Computed values

[DFT-HSE06] BaInPtZn in R3m, (11-20) face, film thickness 6.7 Å: work function = 2.84 eV